[HSE06 on r2SCAN geometries] amorphous multicomponent oxide with In, Ga and Zn cations in a mole ratio of 4:2:3, O atom (bonded to 1 In and 3 Zn; 2.89 Å from the defect) at an O vacancy (charge 0; the missing O was bonded to 3 In and 1 Zn; nearest metals In at 1.8 Å, Zn at 1.8 Å, In at 2.5 Å, In at 3.1 Å and Zn at 3.6 Å) (remark: such values missed their lab check; a learned potential made the glass; the sign means little, as η is near 1): NQCC C_Q for ¹⁷O = -1.79 MHz